First-principles data

According to r²SCAN, a (110)-oriented surface of VRu₂Zn (space group No. 225) (6.3 Å thick) has a surface energy per unit area of 2.42 J/m2. At the MACE-MPA-0+D3(BJ) (machine-learned potential) level, HfSnPtS6 (space group Cm) shows an isotropic shear modulus μ (Hill approximation) of 25.10 GPa, a VRH-averaged elastic modulus E of 63.92 GPa, a highest Γ-point phonon frequency of the simulation cell of 337.3 cm^-1, a ΔH_mix relative to Sn₂PtS₆ (C2/m) and Hf₂PtS₆ (C2/m) of 1.420 meV per atom and a Poisson's ratio (Voigt–Reuss–Hill average) of 0.273. At the PET-OMat-S (machine-learned potential) level, BaAu₂ZnIn (space group No. 119) (remark: without LO-TO splitting) shows a highest phonon wavenumber at q = 0 (without LO–TO splitting) of 126 cm^-1. At the B3LYP level, Ga₁₀Al₆PSe₁₃S₂ (space group No. 156) (middle impurity pair) (remark: doubtful: it includes the strain energy of another functional's geometry) shows a pair association energy (negative favors association) of -0.353 eV. At the HSE06 level, CaYAgS₃ (space group No. 11) shows a calculated E_g^dir of 2.031 eV. According to PBEsol, neutral antisite Ru on the Hf sublattice (RuHf) in HfRuNiSi₂ (space group No. 119) (25-atom host supercell) has an average DOS within approximately ±0.4 eV of the Fermi level of 0.512 states/eV per atom. At the r²SCAN level, a (010)-oriented surface of SrO₂ (space group No. 15) (7.6 Å thick) shows a surface energy per unit area of 1.08 J/m2. At the HSE06 level, K₂FeC₄O₄ (space group No. 70) shows a calculated largest E_g near the Fermi energy of 4.643 eV and a calculated gap between the highest occupied and lowest unoccupied levels of 4.643 eV.